Simulation summary

With DFT-PBE, we obtain for the (111) face of antiperovskite La3InO a work function φ of 3.2 eV.

With DFT (r2SCAN), we obtain for Ni17Ag6Ge3 (space group P-1) (remark: the magnetic order is undecided) a maximum local magnetic moment of 0.80 μB, a μ_0M_s of 0.25 T, an absolute DOS spin polarization at E_F of 58 % and a FM stabilisation energy against the most favourable competing order of 0.0 meV per magnetic atom.

Calculations on the (010) face of YPd (space group Cmcm) with DFT (r2SCAN) (remark: on (010), nearest to Pd and Y) yield a final-state energy for CH4 dissociation onto adjacent sites (r2SCAN) of -0.32 eV.

With DFT (r2SCAN), we obtain for the (001) face of CsIr2Si2 (space group I4/mmm) a γ_surf of 0.3 J/m².

Calculations on farringtonite Mg3(PO4)2 (space group P21/c) with NEVPT2 yield an E(³T_2) of Ni²⁺ of 0.87 eV, an E(³T_1(F)) of Ni²⁺ of 1.51 eV and a Ni²⁺ ³A_2 → ³T_1(P) transition energy of 3.17 eV.

With DFT (r2SCAN), we obtain for YPdCu4 (space group F-43m) a net magnetization of 0.0 μB/atom.

Calculations on KHF2 (space group Pnnm) with DFT (r2SCAN) yield a net magnetization of 0.0 μB/atom.

With vdW-DF3-opt2, we obtain for BaCaN (space group P-3m1) a D_calc of 3.79 g/cc, a signed distance to the hull of all other phases (positive above) of 49 meV atom⁻¹ and a density of states at the Fermi energy of 0.43 per eV per atom.

With hybrid DFT (HSE06), we obtain for In2Ge3Te3O18 (space group P321) a mean atomic volume of 12 Å^3/atom.

Calculations on LaCuAs2 (space group Fmm2) with DFT (r2SCAN) yield a net magnetization of 0.0 μB/atom.

Calculations on the (001) surface of TaReO6 (space group C2/m) with r2SCAN+rVV10 yield an IP of 7.5 eV.

Calculations on the (111) face of PbTiO3 (space group Fd-3m) with r2SCAN+rVV10 (remark: perhaps lowered by a distortion) yield a γ_surf of 0.6 J/m².

Calculations on the (100) face of KTlF2 (space group P2_1/c) with r2SCAN+rVV10 yield a γ_surf of 0.2 J/m².

Calculations on Si(111) terminated with 2/3 SiH3 and 1/3 Cl under −2% strain with hybrid DFT (HSE06) yield a surface ionization potential of 4.97 eV and an electron affinity of 4.07 eV.

Calculations on Ac2RuPtGe2 (space group Imm2) with DFT (r2SCAN) yield a D_calc of 10.14 g/cc, a signed distance to the hull of all other phases (positive above) of 80 meV atom⁻¹, an E_coh per atom of 5.33 eV/atom and a density of states at the Fermi energy of 0.43 per eV per atom.

With evGW0 from r2SCAN, we obtain for KNa2PO4 (space group I-42m) an evGW0 direct band gap of 8.66 eV.

Calculations on the (11-21) surface of DyRhSn (space group P-62m) with RPBE yield a RPBE ΔE_ads(*C) of 2.59 eV.

Calculations on In2ZrBr6 (space group I4/m) with r2SCAN+rVV10 yield a mean atomic volume of 31 Å^3/atom.

Calculations on the (111) face of InCl3 (space group C2/m) with r2SCAN+rVV10 yield a γ_surf of 0.2 J/m².

With DFT-PBEsol, we obtain for SrPtAl2 (space group Cmcm) a ΔH_f of -0.8 eV/atom.

Calculations on TlCuRh2Se4 (space group R3m) (element: Cu, temperature: 600, vacancies: 0) with PET-MAD, by classical dynamics (remark: an upper limit) yield a log10 of the Cu tracer diffusivity (or its upper bound) at 600 K in the defect-free crystal from universal MLIP molecular dynamics of -6.04 cm²/s.

With PBEsol, we obtain for SiO2: α-quartz with 2 O removed, structure 0e43fa an E − E_initial of -0.02 eV.

With drift-diffusion with the PBEsol/HSE06 barrier, we obtain for HfN/HfO2 (1.8 nm)/SiO2 (0.5 nm) with 1 Sr in the cap plane and 2 N in the oxygen plane a V_GS(th) of 0.152 V.

Calculations on LiLaSn (space group Pnma) with DFT-PBEsol yield a mean atomic volume of 26 Å^3/atom.